Computed values

[HSE06 + Boltzmann transport with a constant relaxation time] tetragonal Bi1 O2 Y2 (space group I4/mmm), geometry optimized at the r²SCAN level (remark: the same calculation in r2SCAN missed its lab check on Hall coefficients for a constant mean free path; may not be converged; so anisotropic that a polycrystal's value can lie far from the mean; numerically unsure, as it hardly conducts in one direction): ordinary weak-field Hall coefficient at 295 K (negative if electron-like) (field along a) = -1.45 ×10⁻¹⁰ m³/C, ordinary weak-field Hall coefficient at 295 K (negative if electron-like) (field along c) = 0.527 ×10⁻¹⁰ m³/C, ordinary weak-field Hall coefficient at 295 K (negative if electron-like) (averaged over directions) = -0.792 ×10⁻¹⁰ m³/C
[rev-vdW-DF2//r2SCAN+rVV10] a-Si₃N₄ slab terminated by NH₂ (4.3 nm⁻²) and NH (4.3 nm⁻²), reaction Ru(tmm)(CO)3 → RuC7H6O3(NH2)* (in which the surface's Si-N bond parts, with what it took from the surface in brackets; Ru(tmm)(CO)3 = tricarbonyl(trimethylenemethane)ruthenium), 1.16 nm² surface unit cell (remark: not checked against measurements; its edge-sharing tetrahedra may be unusually reactive; one patch of a glass that a learned potential made; the slab has a lower form): reaction energy (from the separated reactants to the adsorbed products) = -0.43 eV
[LAK on r2SCAN geometries] amorphous In-Ga oxide (In:Ga = 3:1), H atom (neighbours Ga at 1.58 Å (which has 3 O), In at 2.20 Å (5 O); nearest O at 2.50 and 2.71 Å) at an O vacancy holding two H (charge +2; as one H on metal and a hydroxyl; the missing O was bonded to 1 In and 2 Ga; nearest metals Ga at 1.7 Å, Ga at 2.2 Å, In at 2.4 Å, In at 3.2 Å and Ga at 3.4 Å) (remark: such values missed their lab check, which had only other elements; a learned potential made the glass; includes a lasting rearrangement of the glass): quadrupole coupling C_Q of ²H = 0.073 MHz, field-gradient asymmetry η = 0.11
[CCSD(T)//ωB97X-D3(BJ)] cleavage of the Si(O)H–H bond in gas-phase Si(O)H₂ (remark: not checked against measurements): bond dissociation energy at 0 K = 3.52 eV